First-principles data

At the HSE06 hybrid DFT level, BaSrCl₂Br₂ (P4mm, #99) (remark: doubtful: it includes the strain energy of another functional's geometry) shows an E_mix (ref. SrClBr and BaClBr, both P4/nmm) of 6.724 meV/atom.